CsRbSiSeS2 (C2/m) / r2SCAN+rVV10 / enthalpy of formation -1.3 eV per atom
RbGaAs2O7 (P-1) / r2SCAN shifted to the HSE06 gap / long-wavelength index of refraction 1.70 / ion-clamped dielectric constant 2.90 / refractive index at a wavelength of 589 nm 1.72 / double refraction at long wavelengths 0.031 / birefringence at a wavelength of 589 nm 0.032 / ν_d 50
scandium titanium selenide (ScTi4Se8) (#5) / HSE06 / calculated energy band gap 0.8 eV
Cs3La2ErTe6 (C2/m) / HSE06 (remark: 4f levels left out) / calculated direct band gap 2.54 eV / calculated E_g (with SOC) 1.84 eV / calculated minimum vertical band gap in the presence of SOC 2.44 eV
cesium indium neptunium chloride (CsInNpCl6) (#149) / r2SCAN+rVV10 / calculated energy band gap 1.3 eV
copper antimonide (Cu3Sb) (#194) / r2SCAN / real part of the dielectric constant at a wavelength of 633 nm -18 / absorptive part ε_2 of the complex permittivity for 633 nm light 25
rubidium cerium silver selenide (Rb2CeAg2Se4) (#12) / r2SCAN+rVV10 / E_hull 0.0 meV atom⁻¹ / cohesive energy (E_coh) 3.82 eV per atom / ρ 5.56 g/cm³
OsOCl2 (Immm) / r2SCAN+rVV10 / electron effective mass parallel to the layers 0.22 m0 / m*_DOS (electrons) 4.0 m0 / effective conduction band density of states (300 K) 2e+20 per cm³ / separation between the lowest conduction band and the next one of the same spin 0.00 eV / hole effective mass m_h* 0.37 m0 / hole eff. mass (in-plane) 0.25 m0